Simulation summary

NiB [Cmcm], S substituting for B, 1 in 12; PBEsol; substitution energy 2.82 eV
intermetallic Hf3RuZn2 (110) surface [P4/mmm], t_film = 6.9 Å; N12; density of states within about 0.2 eV of the Fermi level 1.029 states/eV per atom
intermetallic Ti4VFe5 [P4/mmm]; PBEsol; density of states within about 0.2 eV of the Fermi level 0.614 states/eV per atom; spin polarisation near the Fermi level 36.17 %; shear modulus (Hill average) 93.27 GPa; Young's modulus (Hill average) 244.5 GPa; elastic constant C11 383.3 GPa; elastic constant C12 130.7 GPa
Ag2Sn2SiGeSe8 [C2]; PBEsol; energy of formation -0.21 eV per atom
K3NbSe2Te2 (110) surface [Fmm2], t_film = 12.1 Å; HISS; calculated band gap 2.42 eV
intermetallic ZrFe4Al8 [C2/m], neutral Al monovacancy (12-fold site), calculated in a cell of 26 atoms; r²SCAN; density of states within about 0.4 eV of the Fermi level 0.514 states/eV per atom; spin polarisation near the Fermi level -32.90 %; net spin moment of the cell 13.57 μB; largest spin moment on one atom 2.069 μB
Au3In4Sb2 [P3m1]; r²SCAN+rVV10 (remark: doubtful); density of states within about 0.4 eV of the Fermi level 0.319 states/eV per atom
Ta2Mo2S7Se [Cm]; PET-OMAD-S (machine-learned potential) (remark: doubtful: it includes the strain energy of another functional's geometry); energy of formation -1.03 eV per atom